r2SCAN+rVV10 gives a free-standing (101) film of 8 cation layers cut from polar orthorhombic (Pca21) Hf0.5Zr0.5O2 (polar axis c, Hf and Zr in alternate planes, in-plane lattice relaxed, with areas as cut, with 1 × (OH⁻ added on the positive face and H⁺ added on the negative face) per 37 Å² cell) (remark: not checked against measurements; rough, as the bare film leaves this phase) an energy of reaction of the pristine film with H2O, per charge pair formed on its faces (negative if exothermic) of -0.416 eV.
LDA on r2SCAN+rVV10 geometries gives a free-standing (001) film of 6 cation layers cut from polar orthorhombic (Pca21) HfO2 (polar axis c, with 1 HCl taken up on each face per 26 Å² cell, faces named by its polarization as cut) (remark: not checked against measurements; the film left that phase as it relaxed, and what it became depends on the search; rough, as the bare film leaves this phase) a binding energy per adsorbed HCl relative to the pristine film (negative for favorable binding) of -2.425 eV.
PBEsol on r2SCAN+rVV10 geometries gives a free-standing (001) slab of tetragonal (P42/nmc) ZrO2 with 6 cation layers (hkl in the 3.6 × 3.6 × 5.2 Å cell setting, 1 H2O/26 Å² adsorbed on each face) (remark: the same calculation in r2SCAN+rVV10 missed its lab check; the film left that phase as it relaxed, and what it became depends on the search) a binding energy per adsorbed H2O relative to the pristine film (negative for favorable binding) of -1.816 eV.